Simulation summary

We ran r2SCAN+rVV10 on methoxo(methyl)bis(methylcyclopentadienyl)hafnium adsorbed on a full inhibitor layer of butanal (bound by butanal → C4H7O* + ½ H2; 3.8 per nm²), less one molecule per cell, on bare Ru(0001) slab (1.57 nm² supercell) and found that its minimum C(molecule)–Ru(surface) distance is 2.64 angstrom, its h(Hf) of the precursor above the uppermost heavy atom of the unperturbed layer is 0.5 angstrom and its adsorbate net charge from Bader analysis is 0.11 e.